crystal, case, theory, remark, local s spin magnetization inside the PAW sphere [electrons], p-projected spin density integrated over the atomic PAW sphere [electrons], d contribution to the atomic spin moment inside the PAW sphere [electrons]
amorphous InGaZnO4 of low density (4.75 g/cm³), "In atom (neighbours O at 2.02, 2.04, 2.10, 2.17 and 2.39 Å; nearest metal Zn at 2.95 Å; 4.6 Å from the defect) at interstitial H (charge 0; as H on metal; nearest metals In at 1.8 Å, Ga at 3.0 Å, Ga at 3.6 Å, Zn at 3.6 Å and Zn at 4.3 Å)", DFT-r2SCAN, a learned potential made the glass; the structure isn't a minimum in HSE06; this form is never the stable one in HSE06, -0.003, 0.001, 0.003